Q: What does HSE06 give for Ba2GaAgO4 (P4/mmm, No. 123)?
A: The theoretical lowest direct bandgap is 3.029 eV, the modulus of rigidity (Hill average) is 37.03 GPa, the Young's modulus (Voigt–Reuss–Hill average) is 98.26 GPa, the elastic stiffness c11 is 153.2 GPa, the elastic stiffness c12 is 71.91 GPa and the elastic stiffness c13 is 64.53 GPa.

Task: estimate the HSE06 result for CuPbF6 (P-3, No. 147) (remark: doubtful).
Answer: max. atomic spin moment m_s 1.197 μ_B

Task: estimate the SevenNet-0 (machine-learned potential) result for CaSnO3 (R-3, No. 148) (+0.75% [1-100]/[11-20] shear strain).
Answer: strain energy E_s 0.131 meV atom⁻¹ and shear stress σ_s 0.404 GPa

Task: estimate the r2SCAN+D3(BJ) result for C2HCl5 (Pnma) (+2.4% uniaxial strain along [001]).
Answer: distance from chlorine to the furthest atom in its first coordination sphere 1.778 Å

Q: What does revTPSS give for PbVF6 (R-3m)?
A: The magnetization M is 0.12 μB per atom.

Task: estimate the rev-vdW-DF2 result for GaSH (Amm2).
Answer: atomic volume 19.2 A^3/atom

Task: estimate the PBEsol0 result for orthorhombic FeSi2 (+1.5% equibiaxial strain in (100)).
Answer: theoretical lowest direct bandgap 2.466 eV, strain energy E_s 8.560 meV atom⁻¹ and mean in-plane normal stress in the tension-positive convention 7.551 GPa
Experiment gives FeSi2 (β, Cmce) a smallest direct gap of 0.87 eV (single crystal, 300 K, p-type, from fit to temperature dependence, optical absorption).

Q: What does DD-PBE0 give for C4H3BrN2 (P21/c, No. 14) (at a pressure of 4 GPa)?
A: The theoretical band gap E_g is 5.16 eV.

Q: What does LDA give for HfWCSi (R3m, No. 160)?
A: The atomic volume is 13.7 A^3/atom.

Q: What does LDA give for TaV2Rh3Ni6 (C2/m, No. 12) (+1.5% equibiaxial strain in (100))?
A: The theoretical band gap E_g is 0.00 eV.

Task: estimate the HSE06 result for ε-Ag3Sn (Pmmn) (+2% biaxial strain in the (100) plane).
Answer: mean in-plane normal stress in the tension-positive convention 2.236 GPa

Task: estimate the PBEsol result for fcc Rh (+1% equibiaxial strain in (110)).
Answer: mean density of states in a window of roughly ±0.2 eV centred on E_F 1.335 states/eV per atom, mean carrier speed at the Fermi energy 5.992 10⁵ m/s, strain energy E_s 5.225 meV atom⁻¹ and mean in-plane normal stress in the tension-positive convention 6.019 GPa

Task: estimate the r2SCAN+D3(BJ) result for C16H30Si2 (P-1, No. 2) (at a pressure of 0.5 GPa) (remark: doubtful: two programs disagree under rVV10).
Answer: hole eff. mass (directional harmonic avg.) 2.812 m0

Q: What does PBEsol give for Fe2In (P-3m1, No. 164)?
A: The mean density of states in a window of roughly ±0.2 eV centred on E_F is 0.530 states/eV per atom, the mean carrier speed at the Fermi energy is 4.789 10⁵ m/s, the spin polarization near E_F is -20.07 % and the max. atomic spin moment m_s is 2.396 μ_B.

Q: What does SOGGA give for Cd4Cu2S5O (C2/m, No. 12)?
A: The mean density of states in a window of roughly ±0.4 eV centred on E_F is 0.251 states/eV per atom.

Q: What does MACE-MPA-0 (machine-learned potential) give for MnNi14Sn (P4/mmm, No. 123)?
A: The modulus of rigidity (Hill average) is 82.90 GPa, the Young's modulus (Voigt–Reuss–Hill average) is 216.8 GPa, the elastic stiffness c11 is 329.4 GPa, the elastic stiffness c12 is 84.78 GPa, the elastic stiffness c13 is 151.8 GPa and the elastic stiffness c33 is 255.3 GPa.